Simulation summary

Crystal; Space group; Case; Functional; Energy in RPBE above the lower structure in its try's report [meV per atom]
LiAlO2 (lithium aluminium oxide); Pnma, #62; compare: structure; RPBE against the same structure relaxed again; 56